Li3Sr3P2Sb in P-62m by PET-OMAD-S (machine-learned potential) -> shear modulus (Hill average) 30.39 GPa, Young's modulus (Hill average) 72.90 GPa, elastic constant C11 68.13 GPa, elastic constant C12 20.34 GPa, elastic constant C13 23.72 GPa, elastic constant C33 97.82 GPa